First-principles data

Mo2 S2 Se4 W1 (Cm, #8) (under uniaxial strain of +2.4% in the [010] direction) was studied in r2SCAN+D3(BJ) (remark: without LO-TO splitting), where its ω_max(Γ) equals 407 cm-1.

Within BEEF-vdW, fct CoPt (remark: without LO-TO splitting) is found to have an ω_max(Γ) of 204 cm-1.